compound  space group  system  measured  theory  remark  result
ordered Cd₀.₅Zn₀.₅SnO₃  No. 146  biaxial ε∥ = -1.6%, (0001) plane  -  PET-OMAD-S (machine-learned potential)  -  strain-induced change in total energy 6.216 meV per atom; avg. in-plane stress (+ = tension) -5.191 GPa
zinc-blende AlP  F-43m  +3.6% uniaxial strain along [110]  unstrained AlP (F-43m): zone-centre TO phonon = 54.6 meV, or 440 cm⁻¹ (300 K)  PET-OMat-S+D3(BJ) (machine-learned potential)  without LO-TO splitting  highest-frequency Γ mode without LO–TO splitting 440 cm-1
PbPS3  -  sheet, +1% biaxial strain in its plane  -  PBE  -  strain-induced change in total energy 0.837 meV per atom; mean normal membrane stress (tension positive) 0.413 N/m
TaSbO₅  No. 38  -  -  PBE  -  computed lowest direct bandgap 1.259 eV
N₂OBr  No. 166  -  -  LDA  -  ΔHf 1.30 eV atom⁻¹
BiSbSe₃  -  nanosheet, isotropic in-plane strain of +4.8%  -  PET-MAD-S 1.6+D3(BJ) (machine-learned potential)  -  strain-induced change in total energy 29.18 meV per atom; mean normal membrane stress (tension positive) 3.118 N/m
RuCuAl4  P4/mmm  -  -  r²SCAN  -  density ρ 4.586 g/cm3; nearest-neighbor distance averaged over all atoms 2.520 Å; lattice constant a 4.273 Å; c lattice constant 5.404 Å; mean bond length between the Ru site and its 10 nearest neighbours 2.553 Å
intermetallic Fe₃Ni₂  No. 69  -  -  EAM (force field)  -  lowest q = 0 optical phonon frequency ν_opt (minus sign if imaginary) -26.57 cm-1
cerium zirconium oxide (Ce₂ZrO₆)  No. 71  biaxial ε∥ = +0.5%, (100) plane  -  MACE-MPA-0 (machine-learned potential)  -  strain-induced change in total energy 0.534 meV per atom; avg. in-plane stress (+ = tension) 1.337 GPa
Sn4S7Se  R3m  -0.8% biaxial strain in the (10-10) plane  -  HSE06@PBE  -  computed lowest direct bandgap 1.586 eV
ordered Sr₀.₅Ca₀.₅RuO₃  No. 121  -  -  PBE  -  lattice constant a 5.495 Å; c lattice constant 8.002 Å; density ρ 5.854 g/cm3; nearest-neighbor distance averaged over all atoms 2.097 Å; min. Ru–1NN distance 1.999 Å; maximum first-shell bond length around ruthenium 2.001 Å
potassium niobate  No. 99  -  -  PBE  -  lowest q = 0 optical phonon frequency ν_opt (minus sign if imaginary) -122.5 cm-1
CuAu-I-type GaSb₀.₅As₀.₅  -  biaxial ε∥ = +1.6%, (100) plane  -  PBEsol  without LO-TO splitting  highest-frequency Γ mode without LO–TO splitting 238 cm-1
Ge₂HfSnO₆  No. 123  -  -  PBE  -  density ρ 6.603 g/cm3; nearest-neighbor distance averaged over all atoms 2.196 Å; lattice constant a 4.089 Å; c lattice constant 8.100 Å; mean bond length between the Sn site and its 6 nearest neighbours 2.033 Å
niobium oxide diiodide  No. 5  under uniaxial strain of -2% in the [001] direction  -  MACE-MPA-0+D3(BJ) (machine-learned potential)  -  strain-induced change in total energy 2.439 meV per atom; uniaxial stress (tension positive) -1.423 GPa
Mn2CoNi  P4/mmm  -  -  PBE  -  D(E) averaged from about 0.2 eV below to about 0.2 eV above EF 0.729 states/eV per atom; near-EF spin polarization 45.90 %; highest spin moment of any atom 3.286 μB; unscreened plasma energy averaged over polarisation directions 4.414 eV; ωp (basal plane) 4.504 eV; intraband plasma frequency ωp (E ∥ c) 4.230 eV